rev-vdW-DF2 gives the band of the bend of OH bonded to Hf and Si (mixed with the Si-O stretch of OH bonded to Si; bend of OH bonded to Si; the higher in wavenumber of 2 such; 2 modes per cell) at the reacting site before the step Hf-O-H* + HfCl4 → Hf-O-HfCl3* + HCl (earlier: HfCl4 binds at O-H and loses Cl as HCl, then H2O replaces the grafted group's Cl with OH, releasing HCl (three times)) on α-cristobalite SiO2(101) with a single-silanol density of 4.9 nm⁻² (1.6 nm² cell) (remark: not checked against measurements) an IR intensity per cell with the field normal to the surface of 27 km/mol.
rev-vdW-DF2 gives the band of the scissor of NH2 bonded to Si (3 modes per cell) at the reacting site before the step N-H* + Hf(NMe2)4 → N-Hf(NMe2)3* + HNMe2 on amorphous Si3N4 with 4.3 NH2 and 4.3 NH per nm² (1.2 nm² cell) (remark: not checked against measurements; one small patch, and a learned potential made the glass) an IR intensity per cell with the field normal to the surface of 64 km/mol.
r2SCAN+rVV10 predicts that the band of the antisymmetric B-H stretch of BH2 bonded to B (one mode per cell) at the reacting site after the step Si-H* + B2H6 → Si-B2H5* + H2 on Si(100)-(2×1), with one H on each dimer atom (1.2 nm² cell) (remark: not checked against measurements; the product may have lower forms) has an IR intensity per cell with the field normal to the surface of 49 km/mol.